Computed values

Calculations on monoclinic K<sub>2</sub>SmHoTe<sub>4</sub> (space group P2/m) with r²SCAN+rVV10 yield an electron effective mass m<sub>e</sub>* along the b direction of 0.42 m0, a m<sub>e</sub>*[100] of 0.45 m0 and a conduction-band effective mass normal to the (001) plane of 0.77 m0. Calculations on monoclinic tellurium disulfide (space group C2) with r²SCAN+rVV10 yield an electron effective mass m<sub>e</sub>* along the b direction of 0.46 m0, an electron effective mass along a direction 18° from [001] of 1.4 m0 and an electron eff. mass (18° off the (100) normal) of 1.8 m0. With r²SCAN+rVV10, we obtain for trigonal Y<sub>2</sub>TeS<sub>2</sub> (space group P-3m1) a conduction-band effective mass parallel to the ab plane of 0.58 m0 and an electron effective mass along c of 0.89 m0. Calculations on monoclinic NpCl<sub>3</sub>F (space group C2/m) with r²SCAN+rVV10 yield an electron effective mass m<sub>e</sub>* along the b direction of 3.3 m0, an electron m* at 18° relative to the a axis of 7.2 m0 and an electron m* at 18° relative to the a–b plane normal of 16 m0. Calculations on orthorhombic C<sub>2</sub>H<sub>7</sub>N<sub>7</sub>O<sub>3</sub> (space group Fdd2) with r²SCAN+rVV10 yield a m<sub>e</sub>*[100] of 3.2 m0, an electron effective mass m<sub>e</sub>* along the b direction of 7.1 m0 and an electron effective mass along c of 13 m0. Calculations on monoclinic Ca<sub>3</sub>Ga<sub>2</sub>P<sub>4</sub> (space group C2/c) with r2SCAN yield an electron effective mass m<sub>e</sub>* along the b direction of 0.59 m0, an electron m* at 3° relative to the a axis of 0.59 m0 and an electron m* at 3° relative to the a–b plane normal of 1.1 m0. Calculations on monoclinic PbFe(TeO<sub>3</sub>)<sub>2</sub> (space group C2/c) with r²SCAN+U+rVV10 yield an effective mass of electrons at an angle of 21° to [10−1] of 0.91 m0, an electron effective mass m<sub>e</sub>* along the b direction of 0.99 m0 and an effective mass of electrons at an angle of 3° to [101] of 1.2 m0. With r²SCAN+rVV10, we obtain for Sn2Se3S (space group Pmn21) a m<sub>e</sub>*[100] of 0.32 m0, an electron effective mass m<sub>e</sub>* along the b direction of 0.32 m0 and an electron effective mass along c of 0.43 m0. Calculations on CoS2 (space group Pnma) with r2SCAN yield an electron effective mass along c of 1.0 m0, a m<sub>e</sub>*[100] of 1.3 m0 and an electron effective mass m<sub>e</sub>* along the b direction of 1.9 m0. Calculations on Cs2NiP2S6 (space group P21/c) with r²SCAN+rVV10 yield an electron m* at 4° relative to the a axis of 16 m0. With r²SCAN+rVV10, we obtain for orthorhombic Cs<sub>2</sub>LiHSe (space group Amm2) a m<sub>e</sub>*[100] of 0.44 m0 and an electron effective mass m<sub>e</sub>* along the b direction of 0.54 m0. Calculations on triclinic BaSrLaBiO<sub>6</sub> (space group P-1) with r2SCAN yield an electron m* at 10° relative to the a–b plane normal of 0.54 m0, an effective mass of electrons at an angle of 11° to [110] of 0.62 m0 and an effective mass of electrons at an angle of 15° to [1−10] of 0.68 m0. With r2SCAN, we obtain for trigonal AgScMo<sub>2</sub>O<sub>8</sub> (space group P-3m1) a conduction-band effective mass parallel to the ab plane of 1.5 m0 and an electron effective mass along c of 26 m0. Calculations on orthorhombic CaCu<sub>2</sub>S<sub>2</sub> (space group Pnma) with r2SCAN yield an electron effective mass m<sub>e</sub>* along the b direction of 0.22 m0, a m<sub>e</sub>*[100] of 0.48 m0 and an electron effective mass along c of 0.52 m0. With r²SCAN+rVV10, we obtain for Tl2PbPaCl8 (space group Pmmm) an electron effective mass m<sub>e</sub>* along the b direction of 40 m0. Calculations on monoclinic PbGaNpO<sub>5</sub> (space group C2/c) with r2SCAN yield an electron effective mass along c of 1.5 m0 and an electron effective mass perpendicular to the bc plane of 13 m0.